Computed values

We ran transition-state theory on rev-vdW-DF2//r2SCAN+rVV10 on the reaction GeCl4 → GeCl3* + Cl* on amorphous HfO2 with 6.7 OH per nm² (1.19 nm² cell, gas at 10 Pa) (remark: this method missed its lab check on sticking probabilities; a higher saddle may lie on the way; a lower path may exist; one patch of a glass that a learned potential made; the product can fall back, so it assumes a further step that takes 1 s; with estimated vibrations) and found that its log10 of the net rate per site in s⁻¹, ignoring competing reactions (150 °C) is -1.6, its log10 of the net rate per site in s⁻¹, ignoring competing reactions (250 °C) is -4.0, its log10 of the net rate per site in s⁻¹, ignoring competing reactions (350 °C) is -5.6 and its log10 of the net rate per site in s⁻¹, ignoring competing reactions (450 °C) is -6.7.